{"formula": "melt-quenched amorphous InGaZnO4 (quench rate 3 K/ps)", "case": "In atom (neighbours O at 2.07, 2.10, 2.11, 2.16 and 2.17 Å; nearest metal Zn at 3.01 Å; 4.92 Å from the defect) at an O vacancy (charge +1; the missing O was bonded to 2 In and 1 Ga; nearest metals Ga at 1.7 Å, In at 1.9 Å, In at 2.4 Å, Zn at 3.2 Å and Zn at 3.3 Å)", "xc": "DFT (r2SCAN)", "remark": "not checked against measurements; a learned potential made the glass; this method's Ga and In couplings were 30 to 70% too small in two measured radicals; the isotropic part lacks core polarization; this form is never the stable one in HSE06", "A_iso(¹¹⁵In) [MHz]": 41.5, "smallest-magnitude principal value of the ¹¹⁵In hyperfine tensor [MHz]": 36.7, "¹¹⁵In hyperfine interaction along the principal axis of second-strongest coupling [MHz]": 37.8, "¹¹⁵In hyperfine interaction along the principal axis of strongest coupling [MHz]": 50.0}